Computed values

| crystal | space group | system | functional | remark | result |
|---|---|---|---|---|---|
| GaN(0001) with adsorbed H | - | reaction GeH4(g) + H* → GeH3* + H2(g) (exchange with a surface group; the molecule's H atom bonds to the surface group's H atom, and the rest of the molecule stays on the surface) at a surface Ga atom, θ(H) = 3/4, in-plane cell area 1.05 nm² | transition-state theory on HSE06-D3(BJ)//r²SCAN+rVV10 | not checked against measurements | common logarithm of the barrier-crossing frequency per free site, in s⁻¹, from the gas at 1 Torr and 700 °C 1.6; common logarithm of the barrier-crossing frequency per free site, in s⁻¹, from the gas at 1 Torr and 900 °C 1.9; common logarithm of the barrier-crossing frequency per free site, in s⁻¹, from the gas at 1 Torr and 1100 °C 2.2; log10[k(700 °C)/s⁻¹], starting from the adsorbed state 6.8; log10[k(900 °C)/s⁻¹], starting from the adsorbed state 7.7; log10[k(1100 °C)/s⁻¹], starting from the adsorbed state 8.3 |
| pristine MgO(100) | - | one impact of a neutral 5 eV H atom, incident along the normal, aimed at a point 0.1 Å from the highest Mg atom, on a line that passes 0.10 Å from Mg at the top and 0.09 Å from O 2.1 Å below the top, slab at 0 K, at the moment of the greatest force on the projectile | PBEsol on r²SCAN geometries | not checked against measurements; one trajectory, not a mean | potential energy relative to the slab at rest and the projectile at infinity 4.63 eV |
| (0001) face of hexagonal-phase La2O3 after hydroxylation, with OH at an areal density of 10.0 nm⁻² | - | surface O atom (bonded to H and 2 La, and to Zr of the adsorbate; level with the adsorbate-free surface's top heavy atom) beside the adsorbed product of the step O-H* + O-Zr(NMe2)3* → (O)2Zr(NMe2)2* + HNMe2 (earlier: Zr(NMe2)4 binds at O-H and loses NMe2 as HNMe2), coverage 0.83 × 10¹⁴ cm⁻² | r²SCAN ΔSCF on r²SCAN+rVV10 geometries | its lab check passed, but had no case like this; one of several forms of this termination; the surface is metastable, as it has a lower form; the product may have lower forms; a little less sure, as it converged slowly | O 1s core ionization energy (relative to the vacuum level of the surface with no adsorbate, calibrated using one experimental peak) 534.78 eV |
| hafnium oxide (HfO2) | - | knocked-on oxygen atom, monoclinic baddeleyite structure with a < b < c and β = 99°, knocked-on atom with 3 bonded Hf neighbours, 192-atom cell, 0 K, initial velocity along [0.56 1 0.7], 55° from aiming at a bonded neighbour, path missing the O atom 2.7 Å ahead by 0.8 Å, single trajectory after a 35.7 eV recoil | PBEsol on r²SCAN geometries | not checked against measurements | max. PE over trajectory frames (perfect lattice taken as zero) 23.65 eV |
| (2×1)-reconstructed Si(100) surface with each dimer atom capped by a single F | - | etch step (*Si)2(*SiF)SiF + Cl2(g) → (*Si)2SiClF + *SiClF (Cl2 breaking the Si-Si dimer bond), cell area 1.18 nm² | RPBE//r²SCAN+rVV10 | r2SCAN+rVV10 missed its lab check on barriers; a lower path may exist; for an etchant aimed at that atom, though a free one may go elsewhere; the molecule's second half may instead land elsewhere or escape | reverse barrier height 3.22 eV |
| the gas-phase reaction Ta(N(CH3)2)5 + SiH3OH → Ta(N(CH3)2)4(OSiH3) + HN(CH3)2 | - | second reactant: a molecular model of a lone silanol, in its smallest model; surface modeled: silica | ωB97M-V//ωB97X-D3(BJ) | not checked against measurements | Δ_rH(298 K) -81.8 kJ/mol; Δ_rG(100 °C, 1 bar) -90.4 kJ/mol; Δ_rG(200 °C, 1 bar) -91.5 kJ/mol; Δ_rG(300 °C, 1 bar) -92.3 kJ/mol; Δ_rG(400 °C, 1 bar) -92.8 kJ/mol |
| amorphous In-Ga-Zn-O (In:Ga:Zn = 2:3:1) | - | O atom (bonded to 2 Ga and 1 Zn; 2.74 Å from the defect) at an O vacancy with one H 3.0 Å away (charge -1; as H on metal; the missing O was bonded to 2 Ga and 1 Zn; the metals nearest to the vacant site are Zn at 1.8 Å, In at 2.0 Å, In at 2.5 Å, Ga at 3.3 Å and Ga at 3.5 Å) | LAK on r²SCAN geometries | such values missed their lab check; a learned potential made the glass; metals trap two of the electrons, and in HSE06 such forms are almost never as stable as charge +1; includes a lasting rearrangement of the glass | ¹⁷O quadrupolar coupling constant C_Q 4.41 MHz |
| additional magnesium atom in the amorphous Ir45Ta55 matrix | - | relaxation started from the biggest holes in the network, averaged over sites | r2SCAN | this method missed its lab check; a learned potential made the glass; single hops understate the barrier to diffusion | minimum migration energy for one hop 1.62 eV |
| amorphous indium gallium oxide with an atomic In:Ga ratio of 3:1 | - | In atom (neighbours O at 2.11, 2.14, 2.15, 2.20, 2.24 and 2.30 Å; nearest metal Ga at 2.96 Å; 3.69 Å from the defect) at interstitial H (charge +1; as a hydroxyl; nearest metals In at 2.7 Å, In at 2.7 Å, In at 2.8 Å, In at 2.9 Å and In at 3.0 Å) | r2SCAN | such values missed their lab check, which had only other elements; a learned potential made the glass; includes a lasting rearrangement of the glass | C_Q(¹¹⁵In) 176 MHz; quadrupolar asymmetry 0.22 |
| cubic SrTiO3 (Pm-3m) doped with Sb on 12.5% of the Ti sites (2.1×10²¹ cm⁻³) | - | periodic charge-neutral doping, pristine r2SCAN lattice constants, SOC not included | HSE06 on r²SCAN geometries | this method missed its lab check; forms that distort the whole host were lower | optical effective mass of the undoped host in the rigid-band approximation at the same electron concentration 0.729 m_e; unscreened plasma frequency ħω_p (rigid-band model of the undoped host, same electron density) 1.99 eV |
| amorphous In-Zn oxide (In:Zn = 5:1) | - | O atom (bonded to 3 In; to 4 In without the defect; 3.87 Å from the defect) at interstitial H (charge +1; as a hydroxyl; nearest metals Zn at 2.4 Å, In at 2.7 Å, In at 2.8 Å, In at 3.0 Å and In at 3.5 Å) | LAK on r²SCAN geometries | such values missed their lab check; a learned potential made the glass | ¹⁷O quadrupolar coupling constant C_Q 2.06 MHz |
| orthorhombic-phase Hf0.5Zr0.5O2 with TiN(111) top and bottom electrodes | - | O atom (bonded to 2 Hf at 2.03 to 2.08 Å and 1 Zr at 2.20 Å; 4.2 Å from the defect's centre; 4.2 Å into the orthorhombic Hf0.5Zr0.5O2 from the electrode's outer plane that the polarization points towards) at Si on Zr's site (2.1 Å into the orthorhombic Hf0.5Zr0.5O2 from the electrode's outer plane that the polarization points towards) in a stack | r2SCAN | one small model of the interface; includes a wider rearrangement of the stack; atoms move off their sites; the stack's own moments are left out | q_Bader(O) in the ground state -1.34 e |
| ferroelectric LiNbO3 | R3c | Re on Nb's site, with the pure elements as reservoirs | HSE06 | a hybrid suits this metal reservoir poorly; not checked against measurements | formation energy E_f of the defect with charge -4 for a Fermi level at the top of the valence band 23.04 eV |
| baddeleyite (zirconia) | - | silicon at the zirconium position neighboring chlorine at the oxygen position, charge 0, spin 1/2, on the O site with 3 Zr at a mean 2.09 Å, about C1 symmetry, nucleus: Cl with 1 Si at 2.35 Å, 2 Zr at 2.54 Å and 1 O at 2.70 Å, part of the defect, 2.54 Å from the atom with the most spin | r²SCAN on HSE06 geometries | this charge is never the stable one; the isotropic part lacks core polarization; in a test radical the isotropic part was over 25% off the all-electron value | isotropic hyperfine parameter A_iso of chlorine-35 0.89 MHz; ³⁵Cl dipolar hyperfine constant T (A∥ = a_iso + 2T) 0.58 MHz |
| α-cristobalite SiO2(101) surface with 4.9 single silanol groups per nm² | - | band of the torsion of OH bonded to Si (one mode per cell) at the reacting site after the step O-SiMe3* + Sn(NMe2)4 → O-Sn(NMe2)3* + SiMe3(NMe2) (earlier: SiMe3(NMe2) binds at O-H and loses NMe2 as HNMe2), 1.6 nm² surface cell | PBEsol | not checked against measurements; the product may have lower forms; rough, from few k-points | infrared intensity per cell, sum of the two in-plane polarizations 84 km/mol |
| amorphous AlOF (a-AlOF) | - | ligand transfer F* + HBr → Br* + HF, which hands Br to a top Al atom (originally bonded to 4 F and 2 O), 1.39 nm² supercell | r²SCAN+rVV10 | this method missed its lab check on barriers; a higher saddle may lie on the way; one site of one small amorphous model; the barrier may be largely the molecule's release from another site; the starting site has a lower form | forward activation barrier starting from the adsorbed reactant 0.81 eV; transition state energy with respect to the separated reactants 0.17 eV; transition-state energy relative to the adsorbed products 0.02 eV; highest overall barrier between any state and a later state, with the desorption step counted 1.00 eV |